{"compound": "AgMnO4", "space_group": "P21/c", "system": "(010) surface, 4.2 Å film", "method": "r2SCAN+rVV10", "E_vac − E_VBM [eV]": 6.92}
{"compound": "tetradymite-type Sb₂SeTe₂", "method": "r²SCAN", "calculated energy separation between the highest filled and lowest empty states [eV]": 0.185}
{"compound": "Ti₅In₆", "space_group": "C2/m", "method": "PBEsol", "unit-cell parameter a [Å]": 8.460, "cell parameter along the b axis [Å]": 13.18, "lattice parameter c [Å]": 4.515}
{"compound": "Sc₄GaC₂Sb", "space_group": "P-6m2", "method": "MS1", "average DOS within approximately ±0.4 eV of the Fermi level [states/eV per atom]": 0.302}
{"compound": "LaPdGa₂Al₄", "space_group": "P4/mmm", "method": "HSE06", "remark": "doubtful", "average DOS within approximately ±0.4 eV of the Fermi level [states/eV per atom]": 0.184}
{"compound": "MgHfPtZn", "space_group": "F-43m", "system": "neutral Hf-on-Mg antisite, 32-atom cell", "method": "HSE06", "average DOS within approximately ±0.4 eV of the Fermi level [states/eV per atom]": 0.271}
{"compound": "Ca₂Cu₄Si₃P", "space_group": "P4mm", "system": "neutral Cu(Si) defect (site 3 of 3), 40-atom cell, from the pure elements", "method": "PET-OMAD-S (machine-learned potential)", "ΔEf [eV]": 1.05}
{"compound": "C40 CrSi₂", "space_group": "P6₂22", "system": "Br(Si) defect, 1 in 18", "method": "PBEsol+SOC", "remark": "doubtful: the moment doesn't fit the electron count, so bands are partly filled on this k-mesh", "net spin magnetization integrated over the cell [μ_B]": 1.149, "highest spin moment of any atom [μ_B]": 0.301, "magnitude of the largest atomic orbital magnetic moment [μ_B]": 0.002}
{"compound": "TmFe₄Cu₃O₁₂", "space_group": "Im-3", "system": "neutral Vac(Fe) defect, 40-atom cell", "method": "PBEsol", "average DOS within approximately ±0.4 eV of the Fermi level [states/eV per atom]": 0.681, "spin polarization near the Fermi level [%]": -57.18, "net spin magnetization integrated over the cell [μ_B]": 14.94, "highest spin moment of any atom [μ_B]": 1.746}
{"compound": "Mo2Ir5Pt", "space_group": "Amm2", "method": "MACE-MPA-0 (machine-learned potential)", "GH [GPa]": 190.2, "modulus of elasticity (Hill average) [GPa]": 487.0, "max. Γ phonon freq. (computed cell) [cm-1]": 199.2, "enthalpy of mixing ΔH_mix from the P63/mmc end members MoIr₃ and MoPt₃ [meV/atom]": 26.90, "νH": 0.281, "vL (polycrystal) [km/s]": 5.701}
{"compound": "NbPd3Zn2", "space_group": "P4/mmm", "system": "(110) surface, 8.0 Å film", "method": "PBEsol", "vacuum work function [eV]": 4.54}
{"compound": "Sr₂Ag₆Sn", "space_group": "P-3m1", "method": "r²SCAN", "E_f [eV atom⁻¹]": -0.25}